Simulation summary

Formula, System, Functional, Remark, Binding energy (positive if bound) relative to 4 separate atoms of interstitial H 8.5 Å into the Si (Fermi level at the VBM of Si) [eV]
Si vacancy plus 4 H atoms near the interface of Si3N4 on an Si(001) substrate, "Si side of interface 1, d = 1.2 Å", r2SCAN meta-GGA, one site in one model; includes a wider rearrangement of the stack; its rebonding leaves an atom further out short of a bond; not checked against measurements, 5.84